DFT results

1. Ni2Ir (Cmcm): DFT (r2SCAN) degree of elongation of the equilibrium particle shape 1.01, ECS flatness 1.02, mean specific surface energy of the Wulff polyhedron 2.29 J m⁻², formation energy of a 5 nm nanoparticle 0.253 eV atom⁻¹, particle sphericity from the Wulff construction 0.93
2. α-magnesium sesquicarbide(110) surface: DFT (r2SCAN) specific surface energy 0.98 J m⁻²
3. tetragonal Ba$_8$Ta$_7$TcO$_{16}$N$_8$ (P4mm): DFT (r2SCAN) volume 14.2 A^3/atom
4. Mg4Cd11BeTe16 (I-42m): HSEsol ΔE$_f$ -0.65 eV atom⁻¹